[PBEsol on HSE06 geometries] m-hafnia, pair made of a nitrogen substitutional on oxygen and an indium substitutional on hafnium, charge -1, spin 1/2, on the O site with 3 Hf at a mean 2.08 Å, about C1 symmetry, nucleus: Hf with 6 O at 2.04 to 2.25 Å and 1 N at 2.16 Å, 2.16 Å from the atom with the most spin (remark: this charge is never the stable one; the isotropic part lacks core polarization): isotropic ¹⁷⁷Hf hyperfine coupling a = -21.1 MHz, axial ¹⁷⁷Hf hyperfine coupling b (A∥ = a + 2b) = -0.46 MHz